DFT results

According to TM, the cristobalite-type GeO₂ (100) surface in P4₁2₁2, No. 92 (5.0 Å film) (remark: doubtful: it includes the strain energy of another functional's geometry) has a surface energy σ of 0.49 J/m². At the PBEsol+SOC level, tetragonal Co₈Rh in I4/mmm, No. 139 shows a DOS within ~0.2 eV of EF of 1.198 states/eV per atom, a maximum local spin moment of 1.637 μB and a maximum absolute m_orb over all atomic sites of 0.072 μB.